DFT results

Within PET-OMat-S (machine-learned potential), Mg2CdO3 (space group P-3m1) (at 2 GPa) is found to have an average volume per atom of 10.8 Å³/atom. the beryllium mercury zinc selenide BeHg₂Zn₂Se₅ (space group #119) was studied in PBEsol (remark: without LO-TO splitting), where its highest phonon wavenumber at q = 0 (without LO–TO splitting) equals 469 cm-1. La₂STe₂ (space group #166) was studied in vdW-DF-C09, where its average volume per atom equals 33.5 Å³/atom. Within PBEsol, Li2IrSb (space group F-43m) is found to have a calculated band-gap energy of 0.00 eV. Within DSH, Ag₂Ba₂S₂Se (space group #12) (ε_biax = +1.5% in the (001) plane) is found to have a calculated Eg^dir of 2.579 eV. BrCl₃CsOP (space group #1) was studied in TPSS (remark: doubtful), where its me* equals 3.65 m0. Br₂KLi₄N (space group #166) was studied in LDA (remark: doubtful: it includes the strain energy of another functional's geometry), where its heat of formation equals -1.19 eV/atom. Within MVS, Mg5HgO6 (space group Amm2) is found to have a me* of 0.38 m0.